cubic zinc-blende GaN with 8.33% of the cations substituted by Sc, relaxed lattice parameters and positions (zero stress), one Ga44Sc4N48 SQS, no configurational averaging by DFT-r2SCAN => lattice constant a 4.530 Å
wurtzite-type GaN with zinc substituted on 8.33% and silicon on 8.33% of the cation sites, zero stress, single Ga40Zn4Si4N48 SQS, lowest-energy unconstrained switching path found, 48 f.u. reversed by HSE06 on r2SCAN+rVV10 geometries (remark: not checked against measurements) => switching barrier 98.3 meV per formula unit
amorphous Si2N2O network, reaction Si-O + NH3 → Si-NH2 + H-O of one molecule with one Si-O bond, one site selected for low final-state energy, d(Si–O) = 1.67 Å, ∠Si–O–Si = 89°, attacked Si with 2 O and 2 N neighbors, leaving O with 2 Si by r2SCAN+rVV10 (remark: barely checked against measurements; a learned potential made the glass; probably about 0.2 eV too low, to judge by coupled cluster on molecules; a higher saddle may lie on the way) => transition-state energy (relative to the free gas and the empty glass) 2.42 eV, activation barrier (from the molecule's lowest state beside the bond) 1.92 eV
polar orthorhombic (Pca21) HfO2 with Sc on 6.25% of the cation sites and F on 3.12% of the anion sites, relaxed lattice parameters and positions (zero stress), one Hf30Sc2O62F2 SQS, no configurational averaging by DFT-HSE06 (remark: not checked against measurements) => lattice constant a 5.244 Å, lattice constant b 5.033 Å, lattice constant c 5.068 Å
a 2-atom Rh cluster on TiN(111), with a full layer of O in the places of the next N, and H on one O in three, lowest form found, unreacted with the surface by DFT-PBEsol (remark: the same calculation in r2SCAN+rVV10 missed its lab check; rests on an intact structure that is metastable against reacting with the surface; an idealized termination) => binding energy per atom against isolated adatoms (positive if bound) 0.39 eV, energy to detach one atom as an isolated adatom 0.78 eV, energy per atom relative to the bulk metal 3.78 eV, binding energy per atom against free atoms (positive if bound) 2.90 eV
GaEt3 adsorbed on bare Rh(111), coverage 1.01 per nm², reacted: split into GaC2H5 (on Rh) and 2 × C2H5 (on Rh), 2 Ga-C bonds opened by vdW-DF2 (remark: the same calculation in r2SCAN+rVV10 missed its lab check; other products may be lower) => reactive adsorption energy from the gas (negative if exothermic) -2.00 eV
clean Mo(110) surface, reaction Mo(CO)6 → Mo(CO)6* (between the inhibitors) at a full inhibitor layer of (dimethylamino)trimethylsilane (bound by SiMe3(NMe2) → SiC5H14N* + ½ H2; 2.0 per nm²), 1.54 nm² supercell, gas pressure 10 Pa by transition-state theory on r2SCAN+rVV10 (remark: not checked against measurements; from a constrained structure, not a true saddle; its electronic state is in doubt; the inhibitors move aside, over an unknown barrier; the top may be a constrained point on the way into the layer; with estimated vibrations) => log10 of the prefactor of the reaction from the adsorbed state in s⁻¹ (250 °C) 10.8, log10 of the rate constant of the reaction from the adsorbed state in s⁻¹ (250 °C) 5.9
InGaZnO4 (amorphous, low density, 4.75 g/cm³), In atom (bonded to 5 O; 3.54 Å from the defect) at interstitial H (charge -1; as H on metal; nearest metals Ga at 1.5 Å, In at 3.0 Å, Ga at 3.2 Å, Ga at 3.4 Å and Ga at 3.5 Å) by HSE06 on r2SCAN geometries (remark: such values missed their lab check, which had only other elements; a learned potential made the glass; usually not the lowest form at this charge) => quadrupole coupling C_Q of ¹¹⁵In 128 MHz